Relaxed structures from a DFT study of interstitial H near the interface of amorphous ZrO2 on amorphous Al2O3

They can include metastable forms and reference structures, such as a clean host or a free molecule. Learned potentials proposed many of the starting structures, and made any amorphous part.

A periodic cell (Al104HO316Zr80, charge +1), relaxed in HSE06:
501
Lattice="11 11 0 -11 11 0 0 0 23.5601" pbc="T T T"
Al 3.268 7.126 0.114
Al 3.274 18.125 0.097
O 0.698 4.502 0.163
Zr 0.01 6.548 0.18
O 0.7 15.494 0.157
Zr 0.014 17.542 0.173
O 7.143 7.288 0.422
Zr 1.102 9.46 0.408
Zr -6.382 13.227 0.434
Zr 4.617 13.211 0.441
Zr 1.107 20.454 0.405
O -1.397 3.078 0.537
O -3.875 7.254 0.477
O -1.396 14.068 0.524
O 3.72 5.402 0.57
O -8.708 11.141 0.594
O 2.291 11.141 0.594
O 3.727 16.401 0.562
Zr -2.881 12.777 0.812
Zr 8.12 12.788 0.833
O -0.905 8.277 1.064
Zr -2.959 8.9 1.054
Zr 8.057 8.909 1.072
Zr -6.526 9.972 1.05
Zr 4.478 9.96 1.073
O -0.896 19.272 1.068
O 1.652 7.552 1.276
O 1.662 18.547 1.262
O -6.628 7.749 1.434
O -2.425 10.933 1.411
O 8.571 10.94 1.427
O 4.37 7.743 1.451
O -3.596 4.984 1.604
O -3.599 16.016 1.585
O 0.854 1.943 1.685
O -4.692 9.798 1.736
O 0.853 12.94 1.683
O 6.311 9.787 1.758
Zr 5.312 5.745 1.923
Zr -5.678 5.752 1.91
O -6.654 12.049 1.996
O 4.346 12.037 2.006
O -6.017 14.645 2.013
O 4.98 14.635 2.006
O -0.788 5.846 2.115
O -0.787 16.843 2.108
Zr -0.004 3.808 2.181
Zr -0.006 14.802 2.173
O 0.741 9.814 2.39
O 0.753 20.8 2.393
O -4.047 12.611 2.582
O 6.956 12.61 2.603
O -7.685 9.848 2.695
O 3.303 9.842 2.708
Zr -8.928 11.578 2.77
Zr 2.068 11.578 2.775
O 1.585 4.321 3.122
Zr -0.362 8.055 3.075
O -2.51 8.941 3.11
O 8.495 8.938 3.122
O 1.583 15.311 3.115
Zr -0.352 19.043 3.079
Zr 2.981 18.91 3.249
Zr 2.976 7.909 3.274
Zr -2.727 5.343 3.406
O 3.922 6.114 3.4
O -4.352 6.698 3.375
O 6.65 6.701 3.374
Zr -3.582 10.776 3.411
Zr 7.416 10.77 3.424
Zr -2.726 16.344 3.387
O 3.924 17.114 3.383
O -1.529 3.593 3.569
Zr -5.826 13.364 3.605
Zr 5.173 13.37 3.606
O -1.531 14.596 3.56
O 1.249 7.085 3.921
O 1.261 18.068 3.898
O -7.713 12.578 4.115
O 3.295 12.564 4.127
O -1.962 11.713 4.217
O 9.038 11.7 4.227
O -4.053 14.939 4.213
O 6.94 14.926 4.214
O -1.608 6.958 4.388
O -1.611 17.944 4.389
O -4.916 9.597 4.464
O 6.08 9.597 4.481
O -10.021 11.716 4.472
O 0.971 11.731 4.469
Zr 2.67 4.962 4.637
Zr 2.662 15.974 4.625
O -6.584 14.894 4.711
O 4.409 14.903 4.698
Zr 7.463 7.95 4.881
Zr -3.53 7.958 4.87
O -0.096 8.963 4.967
Zr -2.659 13.5 5.013
Zr 8.345 13.491 5.017
O -0.089 19.947 4.969
O -7.521 8.389 5.13
O -4.536 12.479 5.148
O 3.481 8.39 5.151
O 6.459 12.476 5.168
Zr -0.608 10.83 5.533
Zr 10.401 10.816 5.533
O 1.823 3.39 5.678
O -3.466 5.986 5.689
O -2.5 9.629 5.674
O 8.51 9.61 5.679
O 1.823 14.392 5.674
O -3.484 16.996 5.719
Zr -8.674 12.395 5.97
Zr 2.323 12.4 5.971
Zr -5.156 15.742 5.997
Zr 5.845 15.756 5.973
Zr -0.077 7.161 6.078
Zr -6.213 9.455 6.146
Zr -0.096 18.147 6.086
O 1.625 5.93 6.171
Zr 4.786 9.463 6.167
O 1.607 16.926 6.163
O -0.978 1.929 6.266
O -0.762 5.189 6.304
O -6.859 11.418 6.301
O 4.128 11.427 6.348
O -0.988 12.936 6.277
O -0.779 16.17 6.305
O 4.174 5.892 6.475
O 4.164 16.894 6.461
O -4.492 8.329 6.645
O -3.247 3.491 6.681
O 6.505 8.34 6.66
O -3.258 14.485 6.687
O -9.718 10.866 6.784
O 1.271 10.87 6.774
Zr 0.769 4.143 7.243
O -6.106 14.265 7.205
O 4.903 14.277 7.181
Zr 0.756 15.131 7.234
Zr 5.766 12.436 7.439
O 1.119 19.094 7.449
Zr -2.474 5.26 7.514
O 1.129 8.104 7.45
Zr -5.26 12.418 7.454
Zr -2.486 16.252 7.527
Zr -3.187 9.714 7.577
Zr 7.817 9.724 7.577
O -1.082 10.472 7.59
O 9.928 10.463 7.59
O -3.227 11.819 7.649
O 7.794 11.824 7.637
Zr 2.902 6.908 7.674
O -1.581 7.311 7.65
Zr 2.891 17.906 7.666
O -1.576 18.289 7.658
O 1.586 2.326 7.925
O -4.544 5.314 7.947
O -5.177 10.36 7.922
O 5.831 10.381 7.935
O 1.598 13.319 7.929
O -7.22 8.738 7.956
O 3.79 8.742 7.973
O -4.552 16.287 7.977
Zr -1.42 1.616 8.243
Zr -1.449 12.62 8.253
O -0.96 3.736 8.412
O -0.967 14.732 8.43
Zr 0.742 9.888 8.454
O 1.574 16.456 8.542
Zr 0.753 20.872 8.459
O 1.586 5.47 8.557
O -6.994 12.003 8.896
O 4.069 12.054 8.989
Zr -5.877 15.236 9.037
Zr 5.13 15.262 8.997
O -4.829 13.425 9.229
O 6.216 13.464 9.189
O 4.112 17.077 9.431
O 0.023 0.731 9.513
O -2.368 5.588 9.543
O 4.112 6.07 9.463
O -2.623 9.266 9.482
O 8.378 9.251 9.47
Zr -6.673 10.043 9.537
Zr 4.333 10.061 9.547
O -0.009 11.742 9.525
O -2.387 16.585 9.556
O 3.24 3.646 9.776
O -8.788 10.418 9.806
O 2.21 10.457 9.78
Zr -8.713 12.78 9.776
Zr 2.262 12.795 9.8
O 3.256 14.647 9.761
Zr -1.521 7.45 9.912
Zr -1.52 18.442 9.912
O 0.077 8.717 10.038
O 0.071 19.711 10.045
O -2.015 2.185 10.106
O -2.055 13.192 10.119
O -5.221 8.517 10.174
O 5.771 8.527 10.187
O 2.308 7.405 10.344
O 2.305 18.401 10.312
Zr 2.177 5.338 10.498
Zr 2.18 16.329 10.476
O 0.843 3.756 10.644
Zr -1.367 4.066 10.602
Zr -1.392 15.074 10.619
O -5.16 10.964 10.684
O 5.845 10.97 10.721
O 0.855 14.745 10.655
Zr 5.554 12.916 11.023
O 5.616 15.076 11.029
O -0.358 6.093 11.097
Zr -6.517 7.289 11.092
Zr 4.471 7.308 11.109
Zr -5.366 12.901 11.114
O -5.386 15.056 11.069
O -0.373 17.073 11.105
Zr -3.709 9.623 11.187
Zr 7.305 9.627 11.177
Zr -0.779 0.858 11.445
O -7.323 9.124 11.455
O 3.66 9.155 11.452
Zr -0.819 11.875 11.459
O -7.274 12.612 11.462
O 3.666 12.638 11.487
O -2.539 7.866 11.591
Zr 1.556 8.961 11.571
O -2.54 18.857 11.583
Zr 1.575 19.947 11.568
O 1.314 1.457 11.733
O 1.264 12.458 11.754
O 8.272 11.324 11.9
O -2.783 11.352 11.927
O -2.726 4.477 12.112
O -2.755 15.489 12.144
O -0.806 2.73 12.247
Al -4.445 4.85 12.231
O 3.281 5.926 12.247
O -4.813 6.58 12.186
O 6.171 6.591 12.216
O -0.834 13.758 12.247
O 3.263 16.915 12.205
O -0.063 10.119 12.284
Al -4.474 15.86 12.276
O -0.023 21.12 12.29
Al 0.893 3.185 12.355
Al 0.867 14.203 12.377
O 6.46 13.088 12.84
Al -0.212 6.293 12.865
Al -8.253 12.233 12.914
Al 2.695 12.24 12.926
O -4.534 13.126 12.944
Al -0.221 17.29 12.872
O 1.147 7.478 13.029
O 1.144 18.462 13.022
Al -3.437 7.359 13.113
O 7.004 9.119 13.15
Al -3.428 18.366 13.112
O 0.68 4.789 13.207
O -4.024 9.11 13.162
O 0.668 15.796 13.241
O -8.877 10.486 13.401
O 2.091 10.48 13.389
O 2.214 2.905 13.543
Al -2.897 12.357 13.509
Al 8.119 12.354 13.456
O 2.175 13.896 13.569
O -1.883 6.323 13.683
O -1.891 17.339 13.694
Al 2.76 6.622 13.834
O 9.818 11.747 13.846
O -1.184 11.772 13.838
Al 2.752 17.586 13.809
O -6.76 11.669 13.853
O 4.184 11.693 13.867
O -4.361 4.641 13.992
Al 0.291 10.668 14.049
O -4.393 15.669 14.044
Al -2.578 4.565 14.094
O 3.582 8.22 14.138
Al -10.674 10.684 14.053
Al -2.601 15.578 14.127
O -7.455 8.194 14.152
Al 5.621 12.552 14.316
O -2.36 2.831 14.41
Al -7.426 10.026 14.437
Al 3.564 10.04 14.402
Al -5.38 12.561 14.418
O -2.361 13.845 14.448
O -3.978 11.479 14.715
O 7.03 11.506 14.674
O 4.398 16.885 14.653
Al 1.497 4.072 14.826
O 4.375 5.95 14.804
Al -4.155 9.707 14.829
Al 6.9 9.735 14.802
O -4.228 7.32 14.898
O 6.794 7.367 14.915
Al 1.513 15.059 14.866
O 0.846 1.205 15.07
Al -0.796 2.119 15.064
O 0.827 12.159 15.103
Al -0.798 13.121 15.094
O 1.91 5.824 15.242
Al -6.092 7.551 15.186
Al 4.949 7.621 15.199
Al 5.433 15.644 15.252
Al -5.583 15.668 15.329
O 1.973 16.794 15.262
O -5.823 9.501 15.435
O -0.228 9.63 15.383
O 5.223 9.594 15.372
O -0.173 20.655 15.407
O -0.202 3.832 15.473
O 5.252 13.845 15.476
O -0.176 14.814 15.511
O -5.78 13.869 15.563
O -2.803 9.177 15.839
O 8.24 9.212 15.826
O -2.608 5.197 15.955
O 2.998 10.664 15.972
O -7.962 10.783 15.961
O -2.577 16.224 15.973
Al -2.824 7.309 16.084
Al -2.781 18.332 16.087
O 2.35 3.192 16.173
Al 2.165 12.249 16.222
Al -8.832 12.329 16.224
O 2.368 14.111 16.191
O -1.053 7.07 16.387
O -1.011 18.089 16.384
Al -1.71 10.419 16.541
Al 9.347 10.433 16.534
O -1.414 12.217 16.49
O 9.637 12.229 16.494
Al -0.826 5.157 16.598
Al -0.773 16.179 16.615
Al 0.018 8.454 16.674
Al 0.063 19.462 16.69
O -6.662 7.344 16.854
O 4.416 7.778 16.892
Al 2.092 6.187 16.985
Al 2.239 17.226 16.999
Al 4.327 10.004 17.107
O 5.828 15.777 17.056
O -5.145 15.956 17.073
Al -6.667 10.314 17.174
Al 5.522 13.558 17.242
O 1.583 7.881 17.335
Al -5.535 13.435 17.325
O 1.626 18.903 17.347
O -5.753 11.767 17.419
O 4.966 11.846 17.361
Al -3.36 4.631 17.506
O 7.253 13.805 17.518
O -3.791 13.861 17.536
Al -3.363 15.659 17.51
O 0.698 16.485 17.547
O 0.617 5.458 17.562
O -3.669 7.127 17.672
H 4.044 12.121 17.658
Al -2.538 12.653 17.744
O -3.592 18.199 17.701
O -0.668 9.701 17.805
O -3.006 10.97 17.816
O 8.02 10.999 17.825
Al 8.546 12.665 17.768
O -0.649 20.707 17.822
O -8.557 12.538 17.934
O 2.549 12.463 17.941
Al 2.507 3.378 17.962
O 3.166 5.237 18.009
Al -5.397 7.632 18.012
Al 2.525 14.355 17.968
O -1.498 4.32 18.088
Al 5.715 7.732 18.063
O -1.444 15.349 18.102
O 3.173 16.146 18.063
O -5.462 9.359 18.196
O 5.665 9.478 18.248
O 2.999 9.994 18.422
O -8.033 10.061 18.397
Al 4.866 5.032 18.616
O 4.394 14.142 18.566
O -6.647 14.21 18.556
Al 4.874 15.966 18.644
Al 2.11 8.594 18.887
Al -4.103 10.209 18.918
Al 2.131 19.643 18.885
Al 7.047 10.206 19.014
O 1.142 14.499 19.118
O 1.145 3.551 19.154
O -3.436 5.088 19.247
Al 0.129 16.029 19.227
Al 0.094 5.038 19.258
O 5.308 6.631 19.348
O -1.912 13.039 19.314
O -3.396 16.105 19.251
O -1.884 2.058 19.352
O -5.712 6.568 19.356
Al -0.336 10.356 19.418
Al -8.336 11.498 19.445
Al -0.309 21.364 19.438
Al -3.015 6.921 19.454
Al 2.655 11.422 19.502
Al -2.959 17.908 19.482
O -1.277 6.779 19.658
O -3.338 8.81 19.701
O 0.839 11.605 19.733
O -1.231 17.768 19.671
Al -2.233 3.827 19.79
O 7.739 8.788 19.774
O 0.64 8.949 19.824
O -10.156 11.623 19.763
Al -2.208 14.814 19.771
O 0.663 19.957 19.839
O 1.109 6.22 20.174
O 3.011 7.899 20.204
O 1.139 17.202 20.172
O 3.03 18.909 20.182
O -4.328 11.403 20.28
O 6.706 11.415 20.315
Al 0.984 2.302 20.402
Al 0.969 13.286 20.397
O -5.708 15.457 20.419
O -8.264 12.999 20.457
O 2.725 12.965 20.46
O 5.292 15.415 20.454
Al -0.022 7.519 20.608
O -1.572 10.778 20.571
O 9.432 10.788 20.573
Al -7.054 14.227 20.584
Al 3.937 14.191 20.613
Al 0.022 18.511 20.611
O -0.786 4.22 20.748
Al -2.771 12.266 20.714
Al 8.252 12.291 20.748
O -0.755 15.183 20.737
O -7.281 10.624 20.761
O 3.727 10.599 20.792
Al 2.663 6.298 21.041
O -3.204 14.028 21.043
Al 2.689 17.292 21.03
O 7.79 14.035 21.063
Al -5.309 6.059 21.182
Al 5.69 6.069 21.177
O -3.76 6.932 21.166
O -3.737 17.902 21.186
O 2.951 4.519 21.369
Al -3.775 8.667 21.413
Al 3.951 8.841 21.415
Al -7.062 8.871 21.396
Al -5.759 11.272 21.444
O 2.948 15.499 21.368
Al 7.249 8.627 21.476
Al 5.262 11.245 21.465
O -5.963 13.23 21.591
O 5.032 13.2 21.615
O -5.36 9.348 21.687
O 5.661 9.33 21.681
O -6.7 6.931 21.943
Al -4.646 14.444 21.857
Al 6.339 14.44 21.867
O 4.304 6.94 21.952
O 0.43 2.407 22.11
O 0.435 13.386 22.11
O 0.02 8.022 22.306
Al -1.502 10.621 22.324
Al 9.515 10.632 22.327
O 0.038 19.025 22.309
O -2.558 12.01 22.486
O 8.473 12.027 22.508
Al -0.682 3.841 22.574
O -4.643 5.052 22.595
O -2.627 9.29 22.594
O 8.397 9.307 22.616
Al -0.677 14.831 22.564
O -4.658 16.05 22.591
O 1.926 6.34 22.686
O 1.931 17.332 22.675
O -1.606 16.473 22.948
O -1.61 5.477 22.962
Al 2.464 4.536 23.139
O -7.897 8.918 23.059
O 3.109 8.914 23.076
O 0.035 10.924 23.079
Al 2.467 15.533 23.137
O 0.049 21.936 23.08
O -5.947 11.34 23.219
O 5.073 11.314 23.238
Al 1.247 1.529 23.513
O 2.746 2.766 23.454
Al -3.28 5.687 23.531
Al 1.249 12.527 23.515
O -4.445 13.678 23.51
O 6.553 13.671 23.518
O 2.75 13.761 23.457
Al -3.284 16.705 23.501

A periodic cell (Al104HO316Zr80, net moment 1 μB), relaxed in HSE06:
501
Lattice="11 11 0 -11 11 0 0 0 23.5601" pbc="T T T"
Al 3.272 7.117 0.106
Al 3.277 18.128 0.088
O 0.695 4.497 0.161
Zr 0.012 6.544 0.176
O 0.698 15.502 0.153
Zr 0.014 17.547 0.172
Zr 1.099 9.456 0.397
Zr -6.383 13.229 0.435
Zr 4.614 13.218 0.424
Zr 1.101 20.457 0.399
O -1.401 3.075 0.531
O -3.882 7.255 0.482
O 7.115 7.262 0.479
O -1.401 14.076 0.524
O 3.722 5.396 0.57
O -8.713 11.142 0.591
O 2.286 11.142 0.586
O 3.726 16.405 0.558
Zr -2.884 12.783 0.81
Zr 8.113 12.786 0.815
Zr -6.529 9.972 1.048
O -0.913 8.268 1.064
Zr -2.958 8.898 1.055
Zr 8.044 8.898 1.063
Zr 4.468 9.969 1.051
O -0.908 19.27 1.067
O 1.64 7.545 1.283
O 1.653 18.552 1.266
O 4.366 7.741 1.447
O -6.633 7.751 1.433
O -2.437 10.936 1.419
O 8.559 10.937 1.425
O -3.594 4.987 1.6
O -3.592 15.995 1.6
O 0.848 1.94 1.686
O -4.697 9.791 1.737
O 6.3 9.786 1.744
O 0.849 12.941 1.678
Zr -5.678 5.753 1.905
Zr 5.323 5.755 1.915
O -6.656 12.05 1.998
O 4.343 12.044 1.994
O -6.014 14.645 2.015
O 4.979 14.643 2.005
O -0.788 5.841 2.116
O -0.781 16.845 2.115
Zr -0.009 3.805 2.178
Zr -0.007 14.806 2.17
O 0.739 9.808 2.385
O 0.746 20.803 2.389
O -4.046 12.616 2.589
O 6.953 12.618 2.595
O -7.691 9.849 2.693
O 3.302 9.845 2.694
Zr -8.933 11.576 2.77
Zr 2.064 11.577 2.765
O 1.581 4.315 3.12
Zr -0.355 8.046 3.07
O -2.511 8.939 3.111
O 8.488 8.938 3.117
O 1.582 15.311 3.115
Zr -0.352 19.04 3.074
Zr 2.979 18.91 3.244
Zr 2.975 7.907 3.255
Zr -2.729 5.34 3.401
O 3.922 6.113 3.392
O -4.352 6.695 3.377
O 6.648 6.694 3.383
Zr -3.584 10.775 3.398
Zr 7.41 10.774 3.399
Zr -2.726 16.34 3.4
O 3.924 17.115 3.381
O -1.533 3.587 3.568
Zr -5.829 13.37 3.606
Zr 5.167 13.375 3.6
O -1.529 14.59 3.564
O 1.253 7.073 3.917
O 1.263 18.066 3.9
O -7.717 12.576 4.117
O 3.285 12.574 4.114
O -1.972 11.698 4.231
O 9.022 11.688 4.24
O -4.053 14.935 4.222
O 6.941 14.932 4.218
O -1.608 6.952 4.387
O -1.608 17.948 4.39
O -4.908 9.603 4.471
O 6.093 9.604 4.479
O -10.027 11.716 4.472
O 0.971 11.722 4.467
Zr 2.666 4.968 4.63
Zr 2.661 15.977 4.623
O -6.587 14.899 4.711
O 4.408 14.905 4.703
Zr -3.529 7.955 4.873
Zr 7.469 7.953 4.881
O -0.087 8.955 4.962
Zr -2.66 13.493 5.019
Zr 8.337 13.489 5.02
O -0.081 19.948 4.965
O -7.516 8.396 5.122
O 3.483 8.396 5.129
O -4.546 12.487 5.163
O 6.448 12.489 5.168
Zr -0.604 10.818 5.536
Zr 10.397 10.812 5.539
O 1.823 3.389 5.674
O -3.473 5.99 5.705
O -2.481 9.601 5.689
O 8.528 9.584 5.7
O 1.824 14.394 5.672
O -3.476 16.993 5.718
Zr -8.678 12.394 5.969
Zr 2.321 12.397 5.964
Zr -5.157 15.75 5.995
Zr 5.841 15.754 5.985
Zr -0.081 7.154 6.077
Zr -6.214 9.456 6.148
Zr -0.093 18.152 6.088
O 1.621 5.926 6.17
Zr 4.784 9.459 6.155
O 1.612 16.93 6.166
O -0.982 1.928 6.271
O -0.768 5.18 6.302
O -6.864 11.419 6.308
O 4.13 11.422 6.316
O -0.982 12.931 6.274
O -0.775 16.175 6.304
O 4.173 5.9 6.472
O 4.168 16.901 6.465
O -4.496 8.332 6.648
O -3.247 3.487 6.687
O 6.501 8.335 6.656
O -3.25 14.483 6.691
O -9.723 10.864 6.783
O 1.275 10.867 6.778
Zr 0.763 4.135 7.236
O -6.101 14.269 7.202
O 4.899 14.274 7.193
Zr 0.76 15.133 7.234
O 1.125 8.099 7.448
Zr -5.253 12.421 7.447
Zr 5.75 12.426 7.44
Zr -2.477 5.256 7.521
Zr -2.48 16.25 7.529
O 1.121 19.098 7.452
Zr -3.186 9.715 7.58
Zr 7.812 9.717 7.584
O -1.076 10.469 7.595
O 9.924 10.469 7.6
O -3.218 11.818 7.643
O 7.784 11.819 7.638
Zr 2.896 6.905 7.68
O -1.574 7.296 7.657
Zr 2.892 17.906 7.676
O -1.571 18.288 7.666
O 1.589 2.321 7.924
O -5.175 10.367 7.924
O 5.824 10.373 7.927
O 1.59 13.321 7.923
O -4.547 5.299 7.963
O -7.217 8.74 7.957
O 3.784 8.741 7.963
O -4.548 16.289 7.974
Zr -1.432 1.615 8.249
Zr -1.436 12.616 8.251
O -0.962 3.732 8.419
O -0.964 14.732 8.425
O 1.578 5.46 8.549
Zr 0.748 9.88 8.459
O 1.576 16.457 8.545
Zr 0.748 20.878 8.464
O -6.986 12.011 8.91
O 4.027 12.023 8.928
Zr -5.872 15.233 9.032
Zr 5.13 15.242 9.02
O -4.819 13.425 9.224
O 6.19 13.437 9.211
O 4.117 6.066 9.448
O 4.116 17.069 9.44
O 0.015 0.738 9.521
O -2.622 9.255 9.477
O 8.375 9.251 9.478
Zr -6.671 10.049 9.537
Zr 4.33 10.054 9.541
O 0.008 11.738 9.523
O -2.373 5.584 9.55
O -2.38 16.582 9.558
O 3.245 3.646 9.768
O -8.79 10.428 9.802
O 2.211 10.436 9.794
Zr -8.72 12.784 9.783
Zr 2.275 12.788 9.785
O 3.25 14.646 9.764
Zr -1.518 7.444 9.912
Zr -1.521 18.441 9.917
O 0.074 8.713 10.042
O 0.07 19.712 10.047
O -2.031 2.185 10.114
O -2.037 13.186 10.117
O -5.22 8.519 10.172
O 5.778 8.522 10.177
O 2.312 7.406 10.307
O 2.309 18.405 10.302
Zr 2.175 5.336 10.487
Zr 2.177 16.334 10.482
O 0.852 3.75 10.65
Zr -1.371 4.065 10.612
O 0.855 14.746 10.649
Zr -1.378 15.066 10.618
O -5.155 10.964 10.69
O 5.848 10.968 10.695
O -0.355 6.08 11.098
Zr -6.515 7.293 11.092
Zr 4.483 7.296 11.096
Zr -5.378 12.9 11.105
Zr 5.604 12.908 11.081
O -5.381 15.053 11.065
O 5.622 15.062 11.053
O -0.362 17.076 11.1
Zr -3.703 9.622 11.186
Zr 7.298 9.624 11.189
O -7.326 9.13 11.45
Zr -0.787 0.865 11.458
O 3.67 9.136 11.45
Zr -0.796 11.867 11.461
O -7.284 12.618 11.464
O 3.703 12.623 11.467
O -2.533 7.862 11.59
Zr 1.569 8.953 11.571
O -2.536 18.864 11.595
Zr 1.572 19.951 11.57
O 1.308 1.457 11.742
O 1.298 12.454 11.745
O -2.758 11.338 11.918
O 8.256 11.329 11.916
O -2.729 4.478 12.123
O -2.739 15.475 12.132
O -0.806 2.743 12.247
O 3.27 5.925 12.212
O -4.811 6.581 12.191
O 6.184 6.58 12.199
O -0.809 13.747 12.248
O 3.267 16.925 12.205
Al -4.446 4.852 12.255
O -0.033 10.121 12.288
Al -4.457 15.849 12.27
O -0.025 21.123 12.29
Al 0.896 3.19 12.367
Al 0.893 14.191 12.368
Al -0.207 6.288 12.867
Al -8.256 12.232 12.919
Al 2.734 12.231 12.921
O -4.525 13.105 12.926
O 6.477 13.101 12.897
Al -0.212 17.287 12.869
O 1.152 7.469 13.016
O 1.148 18.467 13.014
Al -3.429 7.359 13.114
Al -3.433 18.359 13.117
O 0.693 4.793 13.222
O -4.014 9.111 13.156
O 6.978 9.111 13.157
O 0.69 15.794 13.222
O -8.881 10.488 13.408
O 2.114 10.482 13.405
Al -2.884 12.344 13.501
Al 8.121 12.345 13.49
O 2.211 2.897 13.557
O 2.209 13.899 13.554
O -1.876 6.326 13.684
O -1.881 17.325 13.686
Al 2.77 6.596 13.819
O -6.755 11.661 13.84
O 4.239 11.658 13.834
O -1.172 11.761 13.837
O 9.832 11.762 13.839
Al 2.765 17.597 13.812
O -4.359 4.654 14.017
O -4.368 15.649 14.032
Al -2.576 4.569 14.119
O -7.443 8.203 14.143
O 3.567 8.202 14.147
Al -10.675 10.686 14.061
Al 0.32 10.682 14.059
Al -2.583 15.569 14.126
O -2.351 2.834 14.429
Al -7.418 10.029 14.436
Al 3.579 10.029 14.433
Al -5.368 12.541 14.407
Al 5.63 12.544 14.375
O -2.351 13.834 14.435
O 4.395 5.893 14.681
O -3.963 11.469 14.703
O 7.034 11.475 14.692
O 4.397 16.897 14.657
Al 1.517 4.076 14.85
Al -4.137 9.697 14.829
Al 6.862 9.703 14.828
Al 1.517 15.078 14.848
O -4.211 7.338 14.9
O 6.788 7.344 14.905
O 0.841 1.195 15.1
Al -0.788 2.124 15.087
O 0.842 12.195 15.089
Al -0.787 13.124 15.086
Al -6.082 7.563 15.188
Al 4.923 7.56 15.198
O 1.953 5.821 15.256
Al -5.578 15.642 15.301
Al 5.424 15.651 15.274
O 1.956 16.823 15.252
O -5.809 9.508 15.425
O 5.191 9.523 15.434
O -0.194 9.643 15.394
O -0.193 20.646 15.396
O -0.183 3.833 15.491
O -5.769 13.849 15.541
O 5.232 13.858 15.501
O -0.181 14.832 15.492
O -2.776 9.184 15.836
O 8.223 9.191 15.832
O -2.581 5.213 15.965
O -7.954 10.78 15.961
O 3.041 10.777 15.959
O -2.582 16.215 15.968
Al -2.799 7.315 16.087
Al -2.8 18.32 16.092
O 2.374 3.18 16.181
Al -8.821 12.325 16.235
Al 2.171 12.324 16.234
O 2.378 14.183 16.175
O -1.027 7.084 16.39
O -1.028 18.087 16.387
Al -1.684 10.423 16.546
Al 9.317 10.425 16.541
O -1.397 12.222 16.488
O 9.597 12.223 16.488
Al -0.783 5.18 16.613
Al -0.784 16.18 16.613
Al 0.049 8.462 16.688
Al 0.046 19.463 16.685
O -6.644 7.384 16.853
O 4.364 7.417 16.865
Al 2.204 6.227 17
Al 2.206 17.231 16.996
O -5.155 15.891 17.062
O 5.833 15.859 17.052
Al -6.656 10.313 17.175
Al 4.343 10.293 17.162
O 1.614 7.905 17.346
O 5.233 11.81 17.337
Al -5.519 13.44 17.314
Al 5.48 13.505 17.274
O 1.613 18.911 17.341
O -5.744 11.77 17.392
Al -3.368 4.659 17.506
O -3.772 13.849 17.532
O 7.231 13.851 17.521
Al -3.368 15.652 17.507
O 0.679 5.487 17.554
O 0.677 16.491 17.551
O -3.645 7.146 17.676
Al -2.515 12.654 17.748
Al 8.481 12.653 17.75
O -3.635 18.166 17.686
O -0.647 9.71 17.814
O -2.985 10.972 17.82
O 8.01 10.972 17.825
O -0.654 20.71 17.814
O -8.55 12.532 17.944
O 2.417 12.537 17.94
Al 2.512 3.375 17.974
Al -5.375 7.646 18.008
Al 5.636 7.662 18.02
Al 2.494 14.375 17.971
O -1.453 4.357 18.108
O 3.168 5.184 18.065
O -1.457 15.357 18.105
O 3.153 16.19 18.072
O -5.446 9.373 18.199
O 5.581 9.4 18.2
O 2.99 10.042 18.398
O -8.026 10.06 18.399
Al 4.878 5 18.627
O -6.623 14.176 18.58
O 4.366 14.189 18.556
Al 4.861 15.998 18.621
Al 2.128 8.642 18.888
Al -4.086 10.215 18.921
H 4.645 11.86 18.912
Al 2.126 19.646 18.88
Al 6.952 10.195 18.953
O 1.139 3.538 19.149
Al 0.109 5.036 19.236
O -3.416 5.101 19.249
O 1.128 14.539 19.154
Al 0.108 16.044 19.239
O -1.912 2.047 19.325
O -1.903 13.049 19.323
O -3.415 16.101 19.251
O -5.703 6.589 19.356
O 5.307 6.599 19.363
Al -0.305 10.371 19.429
Al -0.32 21.371 19.428
Al -3.004 6.928 19.462
Al -8.339 11.494 19.45
Al 2.725 11.5 19.453
Al -2.997 17.92 19.47
O -1.273 6.803 19.671
O -3.338 8.815 19.71
O 7.686 8.799 19.733
O -1.263 17.8 19.668
Al -2.225 3.821 19.778
O 0.655 8.954 19.833
O -10.162 11.623 19.762
O 0.865 11.605 19.765
Al -2.222 14.821 19.776
O 0.657 19.966 19.834
O 1.103 6.207 20.191
O 3.017 7.893 20.187
O 1.114 17.22 20.18
O 3.024 18.913 20.18
O -4.323 11.405 20.284
O 6.693 11.385 20.308
Al 0.976 2.301 20.404
Al 0.98 13.281 20.394
O -5.698 15.439 20.448
O 5.308 15.429 20.441
O -8.272 12.992 20.469
O 2.726 13 20.481
Al -0.007 7.525 20.61
O -1.565 10.783 20.569
O 9.431 10.781 20.575
Al -7.053 14.213 20.584
Al 3.949 14.21 20.582
Al -0.002 18.53 20.608
O -0.782 4.204 20.748
Al -2.766 12.269 20.716
Al 8.235 12.272 20.728
O -7.279 10.622 20.764
O 3.66 10.582 20.841
O -0.79 15.223 20.75
Al 2.666 6.29 21.031
O -3.211 14.025 21.048
Al 2.676 17.301 21.022
O 7.79 14.026 21.053
Al -5.309 6.067 21.175
Al 5.688 6.072 21.183
O -3.757 6.936 21.176
O -3.749 17.924 21.19
O 2.953 4.511 21.369
Al -3.775 8.671 21.418
Al 7.224 8.659 21.437
Al 3.926 8.845 21.416
Al -7.06 8.869 21.394
Al -5.756 11.271 21.447
Al 5.216 11.256 21.434
O 2.964 15.521 21.362
O -5.967 13.22 21.601
O 5.029 13.216 21.608
O 5.633 9.333 21.682
O -5.359 9.352 21.695
O -6.7 6.944 21.942
Al 6.341 14.448 21.852
Al -4.656 14.451 21.852
O 4.293 6.935 21.955
O 0.428 2.4 22.114
O 0.422 13.399 22.105
O 0.037 8.033 22.314
Al -1.499 10.623 22.318
Al 9.502 10.623 22.325
O 0.033 19.038 22.311
O -2.559 12.009 22.49
O 8.456 12.017 22.498
Al -0.685 3.837 22.567
O -4.647 5.056 22.593
O -2.624 9.293 22.597
O 8.374 9.297 22.608
Al -0.683 14.84 22.56
O -4.652 16.055 22.601
O 1.926 6.334 22.686
O 1.929 17.341 22.674
O -1.611 5.48 22.96
O -1.611 16.486 22.964
Al 2.464 4.533 23.136
O -7.901 8.922 23.059
O 3.094 8.904 23.086
O 0.029 10.932 23.087
Al 2.468 15.538 23.126
O 0.032 21.933 23.088
O -5.944 11.34 23.226
O 5.061 11.327 23.222
Al 1.244 1.53 23.514
O 2.743 2.764 23.461
Al -3.283 5.692 23.523
Al 1.243 12.531 23.504
O -4.448 13.682 23.511
O 6.551 13.681 23.512
O 2.743 13.768 23.455
Al -3.285 16.698 23.52
